First-principles data

With PBE, we obtain for the (11-20) ordered AlP$_{0.2}$As$_{0.8}$ surface (space group No. 160) (6.0 Å film) a surface energy σ of 0.78 J/m^2.
With WC, we obtain for the (100) NbO$_{4}$Ti surface (space group No. 119) (5.9 Å film) an electronic DOS in a window of about ±0.2 eV centered on the Fermi energy of 0.360 states/eV per atom, a degree of spin polarisation around E$_{F}$ of 22.26 % and a largest on-site spin moment of 0.315 μB.
With PBEsol, we obtain for neutral Ag on the Ge site (Ag$_{\mathrm{Ge}}$) in ordered LiAg$_{2}$Sn$_{0.5}$Ge$_{0.5}$ (space group No. 166) (32-atom cell) a mean outward displacement of first-shell atoms from the defect site of 0.055 Å and a displacement d$_{max}$ of the most displaced host atom of 0.075 Å.
With SevenNet-0+D3(BJ) (machine-learned potential), we obtain for CN$_{4}$Si$_{2}$ (space group No. 11) a formation enthalpy of -0.54 eV/atom.
Calculations on rhombohedral Al$_{4}$C$_{3}$ with HSE06 yield a calculated largest E$_{g}$ near the Fermi energy of 2.161 eV and a calculated E$_{LUMO}$ − E$_{HOMO}$ of 2.161 eV. When it is measured, the band gap is 3.0 eV (approximate value).
With LDA, we obtain for the (010) ordered W$_{0.5}$Mo$_{0.5}$ surface (space group No. 67) (8.9 Å film) a vacuum work function of 4.98 eV.
Calculations on Sn (space group No. 194) with MS2 yield an electronic DOS in a window of about ±0.4 eV centered on the Fermi energy of 0.079 states/eV per atom.
With LDA, we obtain for the (110) HfW surface (space group No. 221) (14.0 Å film) an electronic DOS in a window of about ±0.2 eV centered on the Fermi energy of 1.413 states/eV per atom.
Calculations on a nanosheet of Mo$_{3}$Se$_{8}$Ta (space group No. 8) (1 layer) with r2SCAN+D3(BJ) yield an electronic DOS in a window of about ±0.2 eV centered on the Fermi energy of 0.372 states/eV per atom.
Calculations on wurtzite CuCl (space group P63mc) with PBE yield a calculated E$_{g}$^dir of 0.564 eV. Measurements on CuCl (F-43m) find a band gap of 3.4 eV (direct).
Calculations on Sb substituting for Ge (Sb$_{\mathrm{Ge}}$) (next to 1 Ge, 1 Si and 2 Sn) in CGe$_{3}$Si$_{6}$Sn$_{2}$ (space group No. 1) (1 in 12) with SevenNet-l3i5 (machine-learned potential) yield a substitutional energy of 0.48 eV.
Calculations on ordered CaW$_{0.5}$Mo$_{0.5}$O$_{4}$ (space group No. 82) with HSE06@PBE yield a calculated band gap E$_{g}$ of 5.42 eV.
Calculations on Ag2Ni3Sn2 (space group C2/m) with PBEsol yield an a-axis length of 11.72 Å, a length of lattice vector b of 3.991 Å, a c-axis length of 5.302 Å, a mass density of 8.963 g cm⁻³, an average distance from each atom to its closest neighbor of 2.548 Å and a lattice parameter β (conventional cell) of 110.0 degrees.
Calculations on the (100) surface of ThMn2Ge2 (space group I4/mmm) (8.0 Å film) with r2SCAN yield an electronic DOS in a window of about ±0.2 eV centered on the Fermi energy of 0.566 states/eV per atom and a degree of spin polarisation around E$_{F}$ of -5.44 %.
With r2SCAN, we obtain for neutral C on the Si site (C$_{\mathrm{Si}}$) in ordered Sn$_{0.2}$Si$_{0.8}$C (space group No. 82) (40-atom cell) a mean outward displacement of first-shell atoms from the defect site of -0.207 Å and a displacement d$_{max}$ of the most displaced host atom of 0.214 Å.
Calculations on Lu substituting for Y (Lu$_{\mathrm{Y}}$) in cubic Laves phase Al$_{2}$Y (1 in 8) with AM05 yield a substitutional energy of 0.18 eV.